Calculated properties

At the SCAN level, the (0001) surface of β-silicon nitride (P6<sub>3</sub>/m) (4.4 Å slab) shows an E<sub>vac</sub> − E<sub>VBM</sub> of 6.05 eV.
According to HSEsol, a neutral Te-on-Sb antisite in a sheet of ScSbSeTe2 (35-atom cell) (remark: doubtful) has an E<sub>vac</sub> − E<sub>VBM</sub> of 5.33 eV.
At the DFT (PBE) level, the (11-20) surface of rhombohedral InB<sub>3</sub>P<sub>2</sub>Sb<sub>2</sub> (R3m) (9.3 Å slab) shows an E<sub>vac</sub> − E<sub>VBM</sub> of 4.73 eV.
At the DFT (PBE) level, the (1 0 0) surface of tetragonal hafnium titanate (I-4m2) (3.9 Å slab) shows an E<sub>vac</sub> − E<sub>VBM</sub> of 7.21 eV.